- underdense amorphous InGaZnO₄ of density 5.24 g/cm³, O atom (bonded to 1 In, 1 Ga and 1 Zn; 3.90 Å from the defect) at interstitial H (charge +1; as a hydroxyl; nearest metals In at 2.8 Å, Zn at 2.9 Å, In at 3.0 Å, Zn at 3.0 Å and In at 3.1 Å): LAK on r2SCAN geometries (remark: such values missed their lab check; a learned potential made the glass; includes a lasting rearrangement of the glass) NQCC C_Q for ¹⁷O 5.40 MHz